{"formula": "VFe2Pt2", "sg": "C2/m, no. 12", "xc": "r2SCAN", "remark": "metallic, and in good metals electrons carry most of the heat", "Pugh's ratio B/G": 2.57, "P-wave velocity V_P [km s⁻¹]": 4.72, "transverse sound velocity [km s⁻¹]": 2.39, "average sound velocity [km s⁻¹]": 2.68, "Debye temperature [K]": 332, "amorphous limit of the lattice thermal conductivity [W/m-K]": 0.91}
{"formula": "PbZnF6", "sg": "R-3, no. 148", "xc": "r2SCAN", "Pugh's ratio B/G": 1.11, "P-wave velocity V_P [km s⁻¹]": 3.13, "transverse sound velocity [km s⁻¹]": 2.00, "average sound velocity [km s⁻¹]": 2.20, "Debye temperature [K]": 273, "amorphous limit of the lattice thermal conductivity [W/m-K]": 0.69}
{"formula": "Sr3Au4Ga2", "sg": "C2/m", "xc": "r2SCAN", "remark": "metallic, and in good metals electrons carry most of the heat", "Pugh's ratio B/G": 2.80, "P-wave velocity V_P [km s⁻¹]": 3.02, "transverse sound velocity [km s⁻¹]": 1.49, "average sound velocity [km s⁻¹]": 1.67, "Debye temperature [K]": 171, "amorphous limit of the lattice thermal conductivity [W/m-K]": 0.39}
{"formula": "Sc5Sn3", "sg": "P6_3/mcm, no. 193", "xc": "r2SCAN", "remark": "metallic, and in good metals electrons carry most of the heat", "Pugh's ratio B/G": 1.38, "P-wave velocity V_P [km s⁻¹]": 5.44, "transverse sound velocity [km s⁻¹]": 3.30, "average sound velocity [km s⁻¹]": 3.65, "Debye temperature [K]": 380, "amorphous limit of the lattice thermal conductivity [W/m-K]": 0.82}